r2SCAN+rVV10 run on NaSbTeO6 [P312] finished: volume = 13 Å³/atom